Computed values

According to PBE, the H3CO–Si(NH)–Si(O)–OCH3 dimer with one O atom inserted into the dimer bond has a strain and steric energy of 1.32 eV per dimer and an ionization energy (IE) of 3.79 eV.
According to PBE, the H–Si–CH2–Si–Cl surface dimer has a strain and steric energy of 0.31 eV per dimer and an ionization energy (IE) of 4.93 eV.
According to PBE, the HO–Si(O)(O)–O–Si–OH surface dimer at +1% strain has a strain and steric energy of -0.26 eV per dimer.
At the PBE level, the HCC–Si–O–Si–H surface dimer under −1% strain shows a strain and steric energy of 0.29 eV per dimer.
According to PBE, the HO-Si(O)-O-Si-CH3 dimer configuration has a strain and steric energy of 0.53 eV per dimer and an ionization energy (IE) of 4.87 eV.
According to PBE, the Si dimer terminated by Cl on the left atom and H on the right has a strain and steric energy of 0.05 eV per dimer and an ionization energy (IE) of 5.31 eV.
At the PBE level, the sulfur-bridged silicon dimer terminated by NC– (left) and –F (right) shows a strain and steric energy of 0.72 eV per dimer.
At the PBE level, the Si(O)(O)–O–Si dimer capped with F (left) and CH3 (right) at a strain of −2% shows a strain and steric energy of 0.67 eV per dimer and an ionization energy (IE) of 4.99 eV.
At the PBE level, the HO–Si(O)–CH2–Si–CN dimer under +1% strain shows a strain and steric energy of 0.89 eV per dimer and an ionization energy (IE) of 5.93 eV.
At the PBE level, the HO-Si-CH2-Si(NH)-NH2 dimer structure at ε = −1% shows a strain and steric energy of 1.19 eV per dimer.
According to PBE, a +1% strained surface of H3C–Si–CH2–Si–CH3 dimers has a strain and steric energy of 1.21 eV per dimer and an ionization energy (IE) of 3.75 eV.
At the PBE level, the +2%-strained HO–Si(NH)(O)–O–Si–Br dimer structure shows a strain and steric energy of 0.43 eV per dimer.
At the PBE level, HO–Si–Si(O)–Br dimers at +1% strain shows a strain and steric energy of 0.92 eV per dimer and an ionization energy (IE) of 4.97 eV.
At the PBE level, the H3C–Si–O–Si–H surface dimer under +1.5% strain shows a strain and steric energy of 0.17 eV per dimer and an ionization energy (IE) of 4.32 eV.
At the PBE level, the silicon dimer functionalized with H2N– (left) and –CH3 (right) at a strain of +1.5% shows a strain and steric energy of 0.19 eV per dimer and an ionization energy (IE) of 3.66 eV.
According to PBE, the H–Si–O–Si–Br dimer structure under +1% strain has a strain and steric energy of 0.12 eV per dimer and an ionization energy (IE) of 5.27 eV.